Simulation summary

Task: estimate the PBEsol result for the band of the antisymmetric C-H stretch of CH3 bonded to Hf (2 modes per cell) at the reacting site after the step O-H* + Hf(MeCp)2Me(OMe) → O-Hf(MeCp)Me(OMe)* + MeCpH on α-cristobalite SiO2(101) with 4.9 single silanols per nm² (1.6 nm² cell) (remark: not checked against measurements; the product may have lower forms).
Answer: infrared intensity I⊥ (per cell, field perpendicular to the surface plane) 14 km/mol